DFT results

diamond cubic Si (space group Fd-3m), pair made of a substitutional Al impurity and a substitutional B impurity (Al_{Si}–B_{Si}), most favourable atomic arrangement for each defect charge
functional: HSE
lowest principal value of the elastic dipole (positive if it expands the crystal) (charge 0): -13.6 eV
middle principal value of the elastic dipole (positive if it expands the crystal) (charge 0): -2.8 eV
highest principal value of the elastic dipole (positive if it expands the crystal) (charge 0): -2.8 eV

freestanding (112)-oriented tetragonal ZrO2 (P42/nmc) thin film with a thickness of 8 cation layers, indexed with a = 3.6 Å, b = 3.6 Å, c = 5.2 Å, coverage of 1 H2O per 37 Å² on each surface
functional: r2SCAN on r2SCAN+rVV10 geometries
remark: not checked against measurements; it may have no barrier to the lower form; sensitive to the arrangement of H; only metastable
magnitude of the difference between its faces' vacuum levels: 0.01 eV

a-SiCN:H with 39 at.% H (modeled as Si36N22C28H54), reaction Si-CH3 + HF → Si-F + CH4 of one molecule with one Si-CH3 bond, single typical site: bond length 1.86 Å, Si under attack with 3 N and 1 C neighbors, departing C with 3 H and 1 Si neighbors and angles to the bond of 109°, 112° and 113°
functional: rev-vdW-DF2 on r2SCAN+rVV10 geometries
remark: not checked against measurements; the glass is a bond-switching model
energy of the molecule beside the bond before it reacts (relative to the free gas and the empty glass): -0.42 eV

gas-phase oxidative addition Ru(cod)(CO)2 + H2 → RuH2(cod)(CO)2, cod: 1,5-cyclooctadiene
functional: r2SCAN-D4//ωB97X-D3(BJ)
remark: the same calculation in ωB97M-V missed its lab check on transition metals' reaction enthalpies
reaction enthalpy at 298 K: -77.0 kJ/mol

O interstitial in 2:1:3 (In:Ga:Zn) amorphous In-Ga-Zn oxide, charge 0, as a peroxide ion, with O bonded to Zn at 1.90 Å, Zn at 2.05 Å, and O bonded to Zn at 2.08 Å, Zn at 2.12 Å, In at 2.14 Å
functional: r²SCAN
remark: a learned potential made the glass
O-O bond length: 1.474 Å
highest harmonic wavenumber of the defect's atoms, with the host held: 889 cm-1
mean Bader charge of that O: -0.70 e

reaction Ru(C6H6)(chd)* → Ru(cyclo[CH2CHCHCHCHCH])(C6H6)* + H* on Ru(0001), chd: 1,3-cyclohexadiene
functional: optB88-vdW//rev-vdW-DF2
remark: this method puts whole depositions too far uphill
reaction energy (each species adsorbed separately): -2.32 eV

clean Cu(111) compared with amorphous SiO2 with an OH density of 4.1 nm⁻², initial uptake of tetrakis(dimethylamido)hafnium after the inhibitor butylphosphonic acid (100 Pa; a layer with a one-molecule gap in each cell wherever it stays), precursor pressure of 10 Pa
functional: transition-state theory on rev-vdW-DF2//r2SCAN+rVV10 (no better than guessing on published processes)
remark: this method missed its lab check on sticking probabilities; first steps on ideal surfaces, not a film's selectivity; one patch of a glass that a learned potential made; the slab has a lower form; this approach missed its lab check on selectivity; uptake on Cu(111) may be too low; uptake on SiO2 may be too high
log10 of the uptake rate on Cu(111) over that on SiO2 (150 °C): -24.3
log10 of the uptake rate on Cu(111) over that on SiO2 (250 °C): -21.4
log10 of the uptake rate on Cu(111) over that on SiO2 (350 °C): -19.5

TiN(111), with a full layer of NH in the places of the next N, etch step *NH + HBr(g) → Br (held as an anion, near the surface but with no covalent bond to it) + *NH-H (HBr splitting its H-Br bond), 0.93 nm² supercell
functional: r2SCAN+rVV10
zero-point correction to the adsorption energy before reaction: 0.03 eV
zero-point correction to the reaction energy (from the separated reactants to the product): 0.15 eV

corundum (Al2O3), C-for-O substitution (C_{O}), charge +2, C1 symmetry, local vibrational mode: the only one
functional: RPBE at r2SCAN's lattice
remark: its lab check passed, but had no case like this; may lie within the host's longitudinal optical band
harmonic wavenumber: 899 cm-1

ZrO2 in the tetragonal P42/nmc structure with Be replacing 3.12% of the cations, charge-balanced by vacancies on 1.56% of the O sites, +2% biaxial strain relative to the polar phase's (111) plane, lowest-energy orientation for this phase, one Zr31BeO63 SQS cell
functional: GGA-PBEsol
remark: not checked against measurements; the tetragonal cell is distorted, and is tetragonal only on average
mean optical permittivity: 5.40

a-GaZnO (Ga:Zn = 1:1), Ga atom (bonded to 4 O; 3.09 Å from the defect) at an O vacancy holding one H (charge -1; as H on metal; the missing O was bonded to 2 Ga and 2 Zn; nearest metals Ga at 1.3 Å, Zn at 1.8 Å, Zn at 2.1 Å, Zn at 3.2 Å and Zn at 3.4 Å)
functional: r²SCAN
remark: not checked against measurements; a learned potential made the glass; metals trap two of the electrons, and in HSE06 such forms are almost never as stable as charge +1; without the cell's charged background, about 0.2 eV higher per unit of positive charge; with the core hole its sign may differ
initial-state Ga 1s binding-energy shift (relative to its element's mean in the defect-free film): -0.22 eV
initial-state Ga 1s binding-energy shift (relative to the same atom without the defect): -0.31 eV

tetragonal P42/nmc HfO2 with La and Ta substituting 12.5% and 12.5% of the cations, respectively, zero stress, one Hf24La4Ta4O64 special quasirandom structure (SQS)
functional: r2SCAN+rVV10
remark: this method missed its lab check; the polar phase is strongly distorted; the tetragonal cell is distorted, and is tetragonal only on average
energy relative to the polar Pca21 phase: 2.1 meV per formula unit

amorphous In-Ga-Zn oxide (In:Ga:Zn = 3:1:2), O atom (bonded to 3 In; 3.37 Å from the defect) at interstitial H (charge -1; as a hydroxyl; nearest metals Zn at 2.4 Å, Zn at 2.4 Å, Zn at 2.5 Å, In at 2.8 Å and In at 2.9 Å)
functional: HSE06 on r2SCAN geometries
remark: such values missed their lab check; a learned potential made the glass; metals trap two of the electrons, and in HSE06 such forms are almost never as stable as charge +1
quadrupole coupling C_Q of ¹⁷O: 4.78 MHz

tetragonal P42/nmc phase of HfO2 with Gd (3.12% of cation sites) and Sc (3.12% of cation sites), charge-balanced by vacancies on 1.56% of the O sublattice, zero stress, one Hf30GdScO63 special quasirandom structure (SQS)
functional: GGA-PBEsol
remark: the same calculation in r2SCAN+rVV10 missed its lab check; the tetragonal cell is distorted, and is tetragonal only on average
energy relative to the polar Pca21 phase: 33.6 meV per formula unit

W (space group Im-3m), substitutional Ni impurity (Ni_{W})
functional: RPBE on r2SCAN geometries
remark: not checked against measurements
solution energy (against bulk Ni): 1.05 eV

gas-phase reaction CH3C(CH2)CH3 → CH3CCH2 + CH3
functional: CCSD(T)//PBE0-D3(BJ)
remark: not checked against measurements
reaction enthalpy at 298 K: 412.3 kJ/mol

the reaction Pt(cod)* → Pt* + cod* on Si-terminated PtSi(011) (axes b < a < c), cod: 1,5-cyclooctadiene
functional: RPBE//rev-vdW-DF2
remark: the saddle has no imaginary mode on a rigid slab
activation barrier from the adsorbed reactant: 2.33 eV

dissociative ionization of gaseous WOCl4(AsH3) to WOCl4⁺ + AsH3 + 2e⁻ by electron impact
functional: PBE0-D3(BJ)//ωB97X-D3(BJ)
remark: not checked against measurements
thermochemical threshold energy at 0 K: 10.62 eV

CCHCHCHCO adsorbed on Rh(111) precovered with 7.9 O per nm², 1.01 nm² cell
functional: RPBE//rev-vdW-DF2
remark: the same calculation in rev-vdW-DF2 missed its lab check on clean surfaces; the layer rearranges into a higher form than its reference, and a lower one may exist; the search may have missed a lower arrangement of the layer
formation energy (against CH4(g), H2O(g) and H2(g)): 9.25 eV
change in adsorption energy from the clean surface (positive if weaker): 2.09 eV

wurtzite AlN (space group P63mc), O-for-N substitution (O_{N}), most favourable atomic arrangement for each defect charge
functional: DD-r2SCAN
remark: not checked against measurements
lowest principal value of the elastic dipole (positive if it expands the crystal) (charge -1, Fermi level at the valence band top): 1.9 eV
middle principal value of the elastic dipole (positive if it expands the crystal) (charge -1, Fermi level at the valence band top): 6.6 eV
highest principal value of the elastic dipole (positive if it expands the crystal) (charge -1, Fermi level at the valence band top): 13.1 eV

the reaction MoOCl4* + Si(CH3)3* → MoOCl3* + SiCl(CH3)3* on Mo(110)
functional: harmonic transition-state theory on r2SCAN+rVV10//rev-vdW-DF2
remark: the same calculation in rev-vdW-DF2 missed its lab check on barriers; the barrier may be far too high, as the path may not begin at the reactant's lowest pose; only an estimate, as no saddle converged
log10 of the forward rate constant in s⁻¹ (200 °C, per site at unit coverages): -13.3
log10 of the forward rate constant in s⁻¹ (300 °C, per site at unit coverages): -8.5
log10 of the forward rate constant in s⁻¹ (400 °C, per site at unit coverages): -5.1
log10 of the backward rate constant in s⁻¹ (300 °C, per site at unit coverages): -3.3

As-site-doped GaAs (F-43m) with 6.9×10²⁰ N atoms per cm³ (3.12% of that sublattice), periodically repeated neutral dopants, lattice constants fixed at the undoped r2SCAN values
functional: r²SCAN
mean linear lattice strain if the cell were freed: -0.647 %
linear lattice strain per dopant density: -9.43 Å³

Cl atom transfer from adsorbed Al(CH3)3Cl to the Al-terminated Al3Ta(110) surface, leaving Al(CH3)3*
functional: optB88-vdW//rev-vdW-DF2
remark: this method puts whole depositions too far uphill
reaction energy (each species adsorbed separately): -0.23 eV

H interstitial in 1:4:1 (In:Ga:Zn) amorphous In-Ga-Zn oxide, q = +1, hydroxyl site: O coordinated by Ga (1.90 Å), Ga (2.05 Å), next O 1.99 Å away from H
functional: r²SCAN
remark: a learned potential made the glass; this method's wavenumbers just missed their lab check
harmonic O-H stretch wavenumber: 3394 cm-1
O-H bond length: 0.984 Å
Bader charge of H: 0.62 e

2 ML of pseudomorphic W on Ta(110)
functional: RPBE
remark: the added element's arrangement is assumed
work function: 4.47 eV

Si(111)-2×2 adatom surface, otherwise clean, reaction CH3* + H* → CH4(g) (recombinative desorption) at an adatom and the nearest rest atom (Si-CH3 and Ge-H), 1.54 nm² supercell
functional: r2SCAN+rVV10
remark: this method missed its lab check on barriers
activation barrier: 2.89 eV
reverse barrier (from the adsorbed products): 1.90 eV

LaRhSn (space group P-62m), r2SCAN structure
functional: r2SCAN with spin–orbit coupling
mean Fermi velocity: 3.06 ×10⁵ m/s

bcc/hcp Ta(110)/Ru(0001) heterointerface, energetically preferred of 3 small samples, layers given bottom to top with 9 and 11 surface cells, strained no more than 0.1%, upper close-packed rows at 5° to the lower, approx. 50% of atoms randomly exchanged between the two atomic layers at the interface
functional: PBEsol + Landauer transport
remark: the same calculation in r2SCAN missed its lab check on sharp joins of pure metals; the mixing is imposed, and needn't be stable
specific resistance: 0.946 fΩ m²
mean electron reflection probability (incident from the lower Ta): 62.8 %
mean electron reflection probability (incident from the upper Ru): 61.1 %
Landauer conductance per area: 0.6545 ×10¹⁵ S/m²

bare CoSi2(111) slab with a Si-Co-Si top trilayer, reaction Hf(NMe2)4 → C8H23HfN4* + H* (by C-H scission; Hf(NMe2)4 = tetrakis(dimethylamido)hafnium), at a gas pressure of 10 Pa, in a 1.10 nm² simulation cell
functional: transition-state theory on rev-vdW-DF2//r2SCAN+rVV10
remark: this method missed its lab check on sticking probabilities; assumes that the H is carried off; with estimated vibrations
log10 of the net rate per site in s⁻¹, ignoring competing reactions (150 °C): -0.6
log10 of the net rate per site in s⁻¹, ignoring competing reactions (250 °C): 2.0
log10 of the net rate per site in s⁻¹, ignoring competing reactions (350 °C): 3.6
log10 of the net rate per site in s⁻¹, ignoring competing reactions (450 °C): 3.9

MgAl2O4 spinel, Mo-for-Al substitution (Mo_{Al}), using elemental reference phases for the atomic chemical potentials
functional: HSE
remark: a hybrid suits this metal reservoir poorly; not checked against measurements
formation energy with Fermi level at valence band top (charge -1): 10.90 eV

amorphous Si3N4 with F and NH surface densities of 4.3 and 4.3 nm⁻², respectively, etch step (*N)2SiF2 + HF(g) + H2O(g) → (*N)SiF3 + *NH + H2O(g) (HF breaking the Si-N back bond, with H2O as the proton's relay; once the site has reacted with 1 HF), Si site with initial bond lengths Si-F 1.58, 1.58 Å and Si-N 1.72, 1.74 Å, breaking the 1.72 Å bond, 1.16 nm² cell
functional: RPBE//r2SCAN+rVV10
remark: r2SCAN+rVV10 missed its lab check on barriers; its edge-sharing tetrahedra may be unusually reactive; one patch of a glass that a learned potential made; one site of one small amorphous model; the saddle covers only part of the step; the surface is metastable, as it has a lower form
activation barrier (from the adsorbed state): 1.36 eV
transition-state energy (relative to the separated reactants): 0.85 eV
reverse barrier (from the adsorbed products): 1.69 eV

polar orthorhombic (Pca21) ZrO2 with Zn on 3.12% of the cation sites and W on 3.12% of the cation sites, zero stress, one Zr30ZnWO64 special quasirandom structure (SQS)
functional: GGA-PBEsol
mean static permittivity (at fixed strain): 27.5
static permittivity along the long axis a (at fixed strain): 23.4
static permittivity along b (at fixed strain): 30.1
static permittivity along the polar axis c (at fixed strain): 29.1